| compound | system | method | remark | base-10 logarithm of the forward reaction rate constant in s⁻¹ at 200 °C | base-10 logarithm of the forward reaction rate constant in s⁻¹ at 300 °C | base-10 logarithm of the forward reaction rate constant in s⁻¹ at 400 °C | log₁₀(k_−1/s⁻¹), reverse step, per site with θ = 1 for each reacting adsorbate, T = 300 °C |
|---|---|---|---|---|---|---|---|
| reaction Ru(cyclo[C(CH(CH3)2)CHCHC(CH2)CHCH])(chd)* → Ru(chd)* + cyclo[C(CH(CH3)2)CHCHC(CH2)CHCH]* on Ru(0001) | chd: 1,3-cyclohexadiene | harmonic transition-state theory on RPBE//rev-vdW-DF2 | - | 8.2 | 9.0 | 9.6 | -0.2 |
| the reaction SiH* → H* + Si* on Mo(110) precovered with 7.1 SiCl per nm² | 1.12 nm² cell | harmonic transition-state theory on r2SCAN+rVV10//rev-vdW-DF2 | the same calculation in rev-vdW-DF2 missed its lab check on clean surfaces' barriers; the barrier may be far too high, as the top wasn't joined to the reactant; no saddle, as the path falls straight to the products | -7.2 | -3.7 | -1.2 | 3.0 |